Calculations on the neutral point defect v$_{Ta}$ in ZrTaC$_2$ in R$\bar{3}$m (32-atom cell) with DFT-r2SCAN yield an average outward relaxation of the first-neighbor shell around the defect of 0.080 Å and a largest host-atom relaxation distance of 0.086 Å. Calculations on the neutral point defect v$_{Se}$ in B2 plutonium monoselenide (32-atom cell) with DFT-PBEsol yield an average outward relaxation of the first-neighbor shell around the defect of 0.057 Å and a largest host-atom relaxation distance of 0.117 Å. Calculations on the neutral point defect v$_{Hf}$ in Hf$_3$Ni$_4$Si$_2$ in P31m (27-atom cell) with DFT-r2SCAN yield an average outward relaxation of the first-neighbor shell around the defect of -0.051 Å and a largest host-atom relaxation distance of 0.412 Å. Calculations on a neutral Se vacancy (6-fold site) in Mg2Al2Se3Te2 in P-3m1 (36-atom cell) with r2SCAN+D3(BJ) yield an average outward relaxation of the first-neighbor shell around the defect of -0.024 Å and a largest host-atom relaxation distance of 0.058 Å.